Calculations on MgCd₂ZnTe₄ (R3m) with DFT-PBEsol yield an elastic Debye temperature θD of 174.9 K.